Calculated properties

[r2SCAN meta-GGA] Zn13Ba (space group No. 226): imaginary dielectric function ε2 (interband only) at 3 eV = 19, imaginary dielectric function ε2 (interband only) at 5 eV = 4.0